DFT results

amorphous SiO2 with 1.4 free OH per nm², etch step (*O)2SiF2 + HF(g) → (*O)SiF3 + *OH (HF breaking the Si-O back bond, with a neighbouring group of the surface as the proton's relay; once the site has reacted with 1 HF), at the Si that starts bonded to F at 1.58, F at 1.58, O at 1.59 and O at 1.60 Å, whose 1.60 Å bond breaks, 1.45 nm² cell
functional: HSE06-D3(BJ)//r2SCAN+rVV10 with a ωB97M-V cluster correction
remark: not checked against measurements; one patch of a glass that a learned potential made; one site of one small amorphous model; other bonds change too; the surface is metastable, as it has a lower form
product energy minus the sum of the isolated reactant energies: 0.01 eV

dissociation of adsorbed N₂ into 2 adsorbed N atoms on Pt(111)
functional: optB88-vdW//rev-vdW-DF2
remark: not checked against measurements
ΔE of reaction with adsorbates at infinite separation: 0.78 eV

clean monoclinic ZrO₂(1̄11) surface, etch step *ZrCl + *O + HCl(g) → *ZrCl-Cl + *O-H, where Cl is shared with Zr (HCl splitting its H-Cl bond; once the site has reacted with 1 HCl), 1.33 nm² surface cell
functional: rev-vdW-DF2//r2SCAN+rVV10
remark: not checked against measurements
reaction energy with the separated reactants as the zero of energy: -0.63 eV

cleavage of Si₃H₈* into SiH₃SiHSiH₃* + H* on a δ-Ni₂Si(100) slab (cell axes b < a < c) terminated by Ni and pre-covered by 13.4 Si per nm², surface cell area 1.05 nm²
functional: RPBE//rev-vdW-DF2
remark: not checked against measurements; the surface itself rearranges
ΔE of reaction with adsorbates at infinite separation: -1.51 eV

reaction Al(C₂H₅)₂(dmap)* → Al(C₂H₅)₂* + dmap* on Al-terminated Ni₂Al₃(101̄1), dmap: 1-dimethylamino-2-propoxide
functional: r2SCAN+rVV10//rev-vdW-DF2
remark: this method puts whole depositions too far uphill
ΔE of reaction with adsorbates at infinite separation: -0.23 eV

elementary step CH₃N* → CH₃* + N* on the Al/Cu-terminated θ-CuAl₂(101) surface
functional: r2SCAN+rVV10//rev-vdW-DF2
remark: not checked against measurements; the surface itself rearranges
ΔE of reaction with adsorbates at infinite separation: -0.53 eV

elementary step CH₂NH₂* → CHNH₂* + H* on D0₂₃-type ZrAl₃(110) with Al termination
functional: rev-vdW-DF2
remark: not checked against measurements
ΔE of reaction with adsorbates at infinite separation: 0.87 eV

reaction Al(CH3CH(CH2)CH3)2(acac)* → Al(CH3CH(CH2)CH3)(acac)* + CH3CH(CH2)CH3* on Al/Cu-terminated η2-CuAl(001) (axes b < c < a), acac: acetylacetonate
functional: r2SCAN+rVV10//rev-vdW-DF2
remark: this method puts whole depositions too far uphill
ΔE of reaction with adsorbates at infinite separation: -0.63 eV

the reaction AlH2(dmap)* → AlH(dmap)* + H* on Ni(111), dmap: 1-dimethylamino-2-propoxide
functional: rev-vdW-DF2
remark: this method puts whole depositions too far uphill
ΔE of reaction with adsorbates at infinite separation: 0.45 eV

SiH₃Cl* → SiH₃* + Cl* step on Si-terminated t-MoSi₂(112) at a (CH₃)₃CN precoverage of 2.4 nm⁻², surface cell area 1.65 nm²
functional: r2SCAN+rVV10//rev-vdW-DF2
remark: not checked against measurements
ΔE of reaction with adsorbates at infinite separation: -0.98 eV

the reaction H2* + I* → HI* + H* on Si-terminated Mo5Si3(110)
functional: optB88-vdW//rev-vdW-DF2
remark: not checked against measurements
ΔE of reaction with adsorbates at infinite separation: 1.07 eV

the reaction Ni(iPr-dad)* → Ni* + iPr-dad* on Al-terminated NiAl(100), iPr-dad: 1,4-diisopropyl-1,4-diazabutadiene
functional: rev-vdW-DF2
remark: this method puts whole depositions too far uphill
ΔE of reaction with adsorbates at infinite separation: -0.37 eV